Computed values

Calculations on SrZn4Ge3 in #123 with PBEsol yield a density of states within about 0.4 eV of the Fermi level of 0.225 states/eV per atom, a shear modulus (Hill average) of 23.26 GPa, a Young's modulus (Hill average) of 62.53 GPa, an elastic constant C11 of 90.14 GPa, an elastic constant C12 of 54.37 GPa and an elastic constant C13 of 53.15 GPa.
Calculations on Ti3TaMn2 in #123 with r²SCAN yield an energy of formation of -0.04 eV/atom.
Calculations on a Zr substitutional on Ti in MnTiVSe4 in #1 (1 out of 4) with r²SCAN+rVV10 (remark: doubtful: it includes the strain energy of another functional's geometry) yield a substitution energy of -0.60 eV.
Calculations on MgHg2STe2 in #1 with PBEsol yield a bulk modulus of 44 GPa.
Calculations on a (11-20) slab of CuFeSb (thickness ≈ 8 Å, Au substituted for the outermost Cu) with PBEsol yield a net moment of 0.76 μB/atom.
Calculations on the (110) surface of Rh5Pt in P4/mmm (5.7 Å film) with PBEsol yield a surface energy of 2.63 J/m2.
With vdW-DF2, we obtain for a (010)-oriented surface of NbW2Mo3 in #65 (slab thickness = 19.0 Å) a work function of 3.62 eV.
With vdW-DF2, we obtain for a (100)-oriented surface of MnNi3 in #139 (slab thickness = 7.0 Å) (remark: not the ground state) a density of states within about 0.2 eV of the Fermi level of 1.284 states/eV per atom, a spin polarisation near the Fermi level of -31.87 % and a largest spin moment on one atom of 3.827 μB.